{"formula": "reaction [Fe(NH₂OH)(H₂O)₅]³⁺ + NH₂OH ⇌ [Fe(NH₂OH)₂(H₂O)₄]³⁺ + H₂O in aqueous solution", "case": "ligand, in any protonation state: hydroxylamine", "xc": "PBE0-D3(BJ)/SMD//B3LYP-D4 with no outer waters", "remark": "the same calculation in ωB97M-V/SMD missed its lab check; the method's mean absolute error on like measurements is 8.8 log units", "base-10 logarithm of the binding constant K at 25 °C": 7.2}
{"formula": "the aqueous equilibrium [Fe(H2O)6]³⁺ + C2H2N3⁻ ⇌ [Fe(C2H3N3)(OH)(H2O)4]²⁺ + H2O", "case": "ligand, in any protonation state: 1,2,3-triazole", "xc": "ωB97M-V/C-PCM//B3LYP-D4 with no outer waters", "remark": "the same calculation in ωB97M-V/SMD missed its lab check", "base-10 logarithm of the binding constant K at 25 °C": 30.6}
{"formula": "the aqueous equilibrium [MnCl3(H2O)2]⁻ + Cl⁻ ⇌ [MnCl4]²⁻ + 2 H2O", "xc": "r²SCAN-D4/SMD//B3LYP-D4 with no outer waters", "remark": "the same calculation in ωB97M-V/SMD missed its lab check; the method's mean absolute error on like measurements is 8.8 log units", "base-10 logarithm of the binding constant K at 25 °C": 6.3}
{"formula": "conversion of [Pb(NH₃)(H₂O)₅]²⁺ to [Pb(NH₃)₂(H₂O)₂]²⁺ in water with uptake of one NH₃ and loss of 3 H₂O", "xc": "r²SCAN-D4/SMD//B3LYP-D4 with no outer waters", "remark": "the same calculation in ωB97M-V/SMD missed its lab check; the method's mean absolute error on like measurements is 8.8 log units", "base-10 logarithm of the binding constant K at 25 °C": 4.7}
{"formula": "[Al(H₂O)₆]3+ + C₅H₇O₂- = [Al(C₅H₇O₂)(H₂O)₄]2+ + 2 H₂O (aqueous)", "case": "ligand, in any protonation state: acetylacetonate", "xc": "DLPNO-CCSD(T)/CBS//B3LYP-D4 plus ωB97M-V/SMD solvation with no outer waters", "remark": "the same calculation in ωB97M-V/SMD missed its lab check; the method's mean absolute error on like measurements is 9.5 log units", "base-10 logarithm of the binding constant K at 25 °C": 24.0}
{"formula": "aqueous complex formation ([Ba(H₂O)₉]^2+ + C₅H₇O₂^- = [Ba(C₅H₇O₂)(H₂O)₆]^+ + 3 H₂O)", "case": "ligand, in any protonation state: acetylacetonate", "xc": "ωB97M-V/SMD//B3LYP-D4 with 12 explicit outer waters", "remark": "this method missed its lab check; the method's mean absolute error on like measurements is 1.8 log units", "base-10 logarithm of the binding constant K at 25 °C": 1.9, "standard Gibbs energy of reaction (Δ_rG°) at 25 °C [kJ/mol]": -10.8}
{"formula": "[In(H₂O)₆]3+ + C₅HF₆O₂- = [In(C₅HF₆O₂)(H₂O)₄]2+ + 2 H₂O (aqueous)", "case": "ligand, in any protonation state: hexafluoroacetylacetonate", "xc": "PBE0-D3(BJ)/SMD//B3LYP-D4 with no outer waters", "remark": "the same calculation in ωB97M-V/SMD missed its lab check; the method's mean absolute error on like measurements is 8.8 log units", "base-10 logarithm of the binding constant K at 25 °C": 7.9}
{"formula": "aqueous equilibrium [Ru(H2O)6]³⁺ + C10H12N2O8⁴⁻ ⇌ [Ru(C10H12N2O8)(H2O)]⁻ + 5 H2O", "case": "ligand, in any protonation state: ethylenediaminetetraacetate", "xc": "r²SCAN-D4/SMD//B3LYP-D4 with 12 explicit outer waters", "remark": "the same calculation in ωB97M-V/SMD missed its lab check; the method's mean absolute error on like measurements is 1.9 log units; a structure keeps a stray imaginary mode", "base-10 logarithm of the binding constant K at 25 °C": 47.4}